Simulation summary

formula	theory	remark	ΔH_rxn at 298 K [kJ/mol]
gas-phase abstraction reaction of H atoms with CoH(PF3)4 to give Co(PF3)4 and H2	r2SCAN-D4//ωB97X-D3(BJ)	the same calculation in ωB97M-V missed its lab check on transition metals' reaction enthalpies	-130.9